Computed values

Formula  Space group  System  Method  Interatomic distance d_C–W from the defect C, averaged over 2 adjacent W atoms [Å]  net integrated spin magnetization [μ_B]
tungstenite (tungsten disulphide)  P6_3/mmc  defect pair of a Mo atom occupying a W lattice site and a C atom occupying a S lattice site (Mo_{W}–C_{S}), 2H phase, experimental lattice parameters, 0 charge state, Cs symmetry  r2SCAN  2.015  0